| crystal | space group | system | theory | remark | result | experiment |
|---|---|---|---|---|---|---|
| Cd3ZnO4 | P-1 | Cm order | MACE-MPA-0 (machine-learned potential) | - | average volume per atom 12.7 Å3/atom | - |
| Mg<sub>4</sub>GeSiO<sub>8</sub> | P3m1 | - | HSE | - | computed band gap E<sub>g</sub> 5.82 eV | - |
| HfVTi<sub>2</sub>O<sub>8</sub> | Cmm2 | +0.5% isotropic strain within the (100) plane | PET-OMat-S (machine-learned potential) | - | strain energy 0.907 meV/atom; mean in-plane stress (negative in compression) 2.547 GPa | - |
| delta-ZrH<sub>2</sub> | - | - | PET-OMat-S (machine-learned potential) | - | minimum optical phonon frequency ω<sub>min</sub> at the Γ point (imaginary modes negative) 1035 cm-1 | - |
| InGaSeTe | Fmmm | +1.2% uniaxial strain along [100] | GGA-PBE | - | strain energy 0.744 meV/atom | - |
| SrCaRu2O6 | Amm2 | - | rev-vdW-DF2 | doubtful: it includes the strain energy of another functional's geometry | formation energy from the elements -2.01 eV per atom | - |
| zinc-blende AlN | - | -2% isotropic strain within the (111) plane | GGA-PBEsol | - | strain energy 13.67 meV/atom; mean in-plane stress (negative in compression) -10.64 GPa | - |
| Sc2InAlO6 | R3 | - | mBJ | doubtful | average electron effective mass 2.95 mₑ | - |
| La2ScAlO6 | C2/m | +3% biaxial strain in the (100) plane | MACE-MPA-0 (machine-learned potential) | - | average volume per atom 12.7 Å3/atom | - |
| CuAu-ordered CuInS<sub>2</sub> | - | uniaxial strain ε = -2% along [100] | GGA-PBEsol | - | computed band gap E<sub>g</sub> 0.00 eV | unstrained CuInS2 (chalcopyrite, I-42d): band gap = 1.5 eV (298 K) |
| TiTaO<sub>4</sub> | Pmn2<sub>1</sub> | in the unit cell of TiVO<sub>4</sub> | vdW-DF | - | magnetic moment per atom 0.07 μB/atom | - |
| In<sub>2</sub>ScAlN<sub>4</sub> | I-4 | - | HSE | - | computed band gap E<sub>g</sub> 2.78 eV | - |